2H-molybdenum disulphide, K_Mo defect
functional: hybrid DFT (HSE06)
remark: not converged with the cell's size; a lower state may be missing
zero phonon line (electron capture at charge -1): 0.71 eV
classical barrier to nonradiative capture (electron capture at charge -1): 0.37 eV
emission peak if radiative (electron capture at charge -1): 0.53 eV

Al2SbAs [P-4m2], Cr_Al defect, an ordered alloy
functional: hybrid DFT (HSE06)
remark: this method missed its lab check on levels
zero phonon line (hole capture at charge -1): 0.79 eV
relaxation energy (hole capture at charge -1): 0.18 eV
mean phonon energy (hole capture at charge -1): 27 meV
lower bound on the Huang Rhys factor (hole capture at charge -1): 6.7
classical barrier to nonradiative capture (hole capture at charge -1): 0.52 eV
emission peak if radiative (hole capture at charge -1): 0.61 eV

tellurobismuthite (bismuth telluride), Ru_Bi defect
functional: r2SCAN+rVV10 with HSE06 band edges
remark: a charge may not be stable; this method missed its lab check on levels
zero phonon line (electron capture at charge 0): 0.49 eV
relaxation energy (electron capture at charge 0): 0.08 eV
emission width at 300 K (electron capture at charge 0): 0.15 eV

zircon-type ZrSiO4, Pt_Si defect
functional: DD-RSH-CAM
zero phonon line (electron capture at charge 0): 4.12 eV
relaxation energy (electron capture at charge 0): 1.67 eV
mean phonon energy (electron capture at charge 0): 74 meV
lower bound on the Huang Rhys factor (electron capture at charge 0): 22.5
classical barrier to nonradiative capture (electron capture at charge 0): 0.90 eV
emission peak if radiative (electron capture at charge 0): 2.45 eV

InAlP2 [P-4m2], Zr_Al defect
functional: DD-RSH-CAM
remark: this method missed its lab check on levels
zero phonon line (hole capture at charge 0): 1.54 eV
relaxation energy (hole capture at charge 0): 0.14 eV
mean phonon energy (hole capture at charge 0): 38 meV
lower bound on the Huang Rhys factor (hole capture at charge 0): 3.8
classical barrier to nonradiative capture (hole capture at charge 0): 3.39 eV
emission peak if radiative (hole capture at charge 0): 1.40 eV

GaAl7N8 [Cm], K on Ga's site, an ordered alloy
functional: hybrid DFT (HSE06)
zero phonon line (electron capture at charge -1): 3.05 eV
relaxation energy (electron capture at charge -1): 0.91 eV
mean phonon energy (electron capture at charge -1): 73 meV
lower bound on the Huang Rhys factor (electron capture at charge -1): 12.4
classical barrier to nonradiative capture (electron capture at charge -1): 1.27 eV
emission peak if radiative (electron capture at charge -1): 2.14 eV

YAG (Y3Al5O12) [Ia-3d], Bi on Y's site
functional: hybrid DFT (HSE06)
zero phonon line (electron capture at charge +1): 4.88 eV
relaxation energy (electron capture at charge +1): 0.93 eV
mean phonon energy (electron capture at charge +1): 76 meV
lower bound on the Huang Rhys factor (electron capture at charge +1): 12.3
classical barrier to nonradiative capture (electron capture at charge +1): 4.17 eV
emission peak if radiative (electron capture at charge +1): 3.95 eV

Zn4SeS3 [P-43m], Ti_Zn defect, an ordered alloy
functional: hybrid DFT (HSE06)
remark: this method missed its lab check on levels
zero phonon line (hole capture at charge 0): 1.73 eV
relaxation energy (hole capture at charge 0): 0.33 eV
mean phonon energy (hole capture at charge 0): 34 meV
lower bound on the Huang Rhys factor (hole capture at charge 0): 9.5
classical barrier to nonradiative capture (hole capture at charge 0): 1.51 eV
emission peak if radiative (hole capture at charge 0): 1.40 eV